{"formula": "gaseous Mo(iPr-amd)(C3H7N)Cl3 (C3H7N has SMILES CC(C)[N-2])", "case": "from the crystal with space group P21/c, 8 formula units per primitive cell, hypothetical packing copied from the W analogue, an ordered model of a disordered crystal", "xc": "r2SCAN on an unrelaxed geometry taken from a crystal", "energy difference E(S = 1) minus E(S = 0) [kJ mol⁻¹]": 148}
{"formula": "Ga2O3 in the amorphous phase", "case": "Ga atom (bonded to 5 O at 1.87 to 2.08 Å), quenched structure 8, no defects", "xc": "r2SCAN with semicore states", "remark": "such values missed their lab check; a learned potential made the glass", "⁷¹Ga C_Q [MHz]": 32.5}
{"formula": "amorphous gallium zinc oxide with an atomic Ga:Zn ratio of 1:1", "case": "Zn atom (bonded to 4 O; 3.36 Å from the defect) at interstitial H (charge +1; as a hydroxyl; nearest metals Ga at 2.4 Å, Zn at 2.6 Å, Ga at 3.2 Å, Zn at 3.4 Å and Zn at 3.6 Å)", "xc": "r2SCAN meta-GGA", "remark": "not checked against measurements; a learned potential made the glass; includes a lasting rearrangement of the glass; without the cell's charged background, about 0.2 eV higher per unit of positive charge; with the core hole its sign may differ", "initial-state Zn 1s core-level shift (CLS) from the mean Zn binding energy in the defect-free film [eV]": 0.20, "initial-state ΔBE(Zn 1s) vs. the same atom without the defect [eV]": 0.07}
{"formula": "a shorted capacitor of polar (Pca21) Hf0.5Zr0.5O2 (111) between Rh(111) electrodes", "case": "6 cation planes thick, ordered alloy, fcc Rh strained to fit the film, abrupt single-domain model, polarization counted from cubic fluorite, with 1/2 O removed and 1/2 F added for each outermost cation at its top interface, polarized toward the top interface, planes counted from the interface that the polarization points away from", "xc": "r2SCAN+rVV10", "remark": "not checked against measurements", "Fermi-level density of states of cation layer 1 [per eV per cation]": 0.054, "Fermi-level density of states of cation layer 2 [per eV per cation]": 0.0032, "Fermi-level density of states of cation layer 3 [per eV per cation]": 0.00016, "Fermi-level density of states of cation layer 4 [per eV per cation]": 0.00021, "Fermi-level density of states of cation layer 5 [per eV per cation]": 0.0045, "Fermi-level density of states of cation layer 6 [per eV per cation]": 0.098}
{"formula": "molybdenum monophosphide (MoP)", "sg": "P-6m2, #187", "case": "vacancy-mediated Ca diffusion, substitutional on the Mo site, paired with V_Mo", "xc": "PBEsol on r2SCAN geometries", "remark": "not checked against measurements; a structure wasn't relaxed in its final electronic state; activation energies built on it missed their lab check", "migration barrier within the (001) plane [eV]": 4.11, "upper-bound activation energy for migration in three dimensions [eV]": 5.70, "energy of the highest solute–vacancy exchange transition state above the lowest-energy solute–vacancy pair [eV]": 1.41}
{"formula": "H2O impurity (one molecule, intact or as two OH) in amorphous 2:1:2 In-Ga-Zn oxide", "case": "averaged over void-adjacent sites", "xc": "HSE06 hybrid DFT", "remark": "a learned potential made the glass; not checked against measurements, and a related check on crystals missed", "dissociation energy ΔE_diss (intact molecule → two hydroxyls) [eV]": -0.27}
{"formula": "zinc-blende AlAs", "sg": "F-43m", "case": "interstitial P, charge -1, no free-carrier scattering, 1e20 defects/cm³", "xc": "r2SCAN + T-matrix and Boltzmann transport", "remark": "this method missed its lab check on dopants that give free carriers; the defect's scattering is probably a little low", "suppression of the phonon thermal conductivity at 300 K [%]": 69, "additional thermal resistivity at 300 K [m K/kW]": 22}
{"formula": "P at a subsurface interstitial site of Si-terminated IrSi(011)", "case": "in the b < a < c setting, P surface density 1.3 atoms/nm², most stable site in the first 2.15 Å below the surface", "xc": "rev-vdW-DF2", "remark": "a host atom moved far off its site; metastable, as a structure with a displaced host atom lies over 1 eV lower", "P vib. freq. (fixed host, min. of 3 modes) [cm-1]": 280, "vibrational wavenumber of P in the frozen host (intermediate mode of three) [cm-1]": 331, "largest of the three phosphorus vibration frequencies in the rigid-lattice approximation [cm-1]": 455}
{"formula": "aqueous cleavage of the Si-N bond of Si(NHSiH3)2F-NHSiH3 (a cluster model of silicon nitride) by acetic acid", "case": "3 extra explicit H2O, [etchant] = 1 M, associative pathway", "xc": "ωB97M-V/SMD//B3LYP-D4", "remark": "this method missed its lab check", "reactant-complex free energy at 25 °C, referenced to the free reactants [kJ mol⁻¹]": 26.7, "ΔG‡(TS1) vs. separated reactants (Si–O formation, 25 °C) [kJ mol⁻¹]": 54.3, "free energy of the adduct intermediate relative to the isolated reactants at 25 °C [kJ mol⁻¹]": 25.1, "free energy of the second transition state (Si–N bond breaking) relative to the isolated reactants at 25 °C [kJ mol⁻¹]": 39.9, "G_rel of the product complex (25 °C, reference: infinitely separated reactants) [kJ mol⁻¹]": -7.3}
{"formula": "magnesium aluminium oxide spinel", "sg": "Fd-3m, #227", "case": "Ru-on-Mg substitution", "xc": "HSE06 hybrid DFT", "dNN(Ru–O) at q = 0 [angstrom]": 2.06, "off-center distance of the Ru dopant, charge state 0 [angstrom]": 0.00, "dNN(Ru–O) at q = -1 [angstrom]": 2.12, "off-center distance of the Ru dopant, charge state -1 [angstrom]": 0.01}
{"formula": "amorphous indium zinc oxide with an atomic In:Zn ratio of 5:1", "case": "In atom (bonded to 6 O; 3.75 Å from the defect) at an O vacancy with one H 2.3 Å away (charge -1; as H on metal; the missing O was bonded to 1 In and 2 Zn; the metals nearest to the vacant site are Zn at 1.5 Å, Zn at 1.6 Å, In at 1.8 Å, In at 3.0 Å and In at 3.7 Å)", "xc": "r2SCAN meta-GGA", "remark": "not checked against measurements; a learned potential made the glass; it may ionize in a larger cell; metals trap two of the electrons, and in HSE06 such forms are almost never as stable as charge +1; without the cell's charged background, about 0.2 eV higher per unit of positive charge; with the core hole its sign may differ", "initial-state In 1s core-level shift (CLS) from the mean In binding energy in the defect-free film [eV]": -0.33, "initial-state ΔBE(In 1s) vs. the same atom without the defect [eV]": 0.04}
{"formula": "cubic yttrium sesquioxide", "case": "Al-on-Y substitution next to an Al-on-Y substitution, charge +1, spin 1/2, on the Y site with 6 O at a mean 2.28 Å and the Y site with 6 O at a mean 2.28 Å, about C1 symmetry, nucleus: Al with 5 O at 1.85 to 1.97 Å, part of the defect, 1.97 Å from the atom with the most spin", "xc": "r2SCAN on HSE06 geometries", "remark": "a lower, rearranged state exists; the isotropic part lacks core polarization", "isotropic ²⁷Al HFCC [MHz]": -20.9, "²⁷Al dipolar hyperfine coupling b (A∥ = a_iso + 2b) [MHz]": 0.70}
{"formula": "Ir at the coincidence interface of Cu(111) with Ru(0001)", "case": "one solute atom per 0.72 nm², matched at 13:12 surface cells, rotated by 16.1°, Ru strained by -2.7% and -2.7%", "xc": "DFT (PBEsol)", "remark": "not checked against measurements; an idealized interface, with no sites tried inside the Ru", "E_seg at the most favorable segregation site, relative to a substitutional site in bulk Cu (negative if bound) [eV]": -0.21}
{"formula": "amorphous indium zinc oxide with an atomic In:Zn ratio of 1:2", "case": "Zn atom (bonded to 4 O; 3.82 Å from the defect) at an O vacancy (charge +2; the missing O was bonded to 2 In and 1 Zn; nearest metals In at 2.1 Å, Zn at 2.2 Å, In at 2.3 Å, Zn at 2.6 Å and Zn at 3.2 Å)", "xc": "LAK on r2SCAN geometries", "remark": "such values missed their lab check; a learned potential made the glass", "⁶⁷Zn quadrupolar coupling constant C_Q [MHz]": 15.9}
{"formula": "low-density amorphous SiO2", "case": "reaction Si-O + H2 → Si-H + H-O of one molecule with one Si-O bond, in the reactant complex for cleavage of one typical Si–O bond (length 1.61 Å, Si–O–Si angle 125°, Si center bound to 4 O, departing O to 2 Si)", "xc": "r2SCAN+rVV10", "remark": "the glass is a bond-switching model", "Bader effective charge of the Si being attacked [e]": 3.26, "leaving O Bader charge [e]": -1.63, "q_Bader(attacking H of the molecule) [e]": 0.00, "Bader effective charge of the H atom that undergoes transfer [e]": 0.00}
{"formula": "H2O* + Br* → HBr* + OH* over the Mo/Si-terminated (110) face of tetragonal MoSi2", "xc": "RPBE//rev-vdW-DF2", "remark": "not checked against measurements", "reaction energy at infinite separation of the adsorbed species [eV]": 1.00}